Simulation summary

low-cristobalite SiO2(101) carrying 4.9 surface-bound Cl per nm², tricarbonyl(trimethylenemethane)ruthenium adsorbed, supercell area of 1.63 nm²
functional: transition-state theory on optB88-vdW//r²SCAN+rVV10
remark: not checked against measurements
base-10 logarithm of the rate constant for desorption of the intact molecule in s⁻¹ at 150 °C: 11.3
base-10 logarithm of the rate constant for desorption of the intact molecule in s⁻¹ at 250 °C: 12.5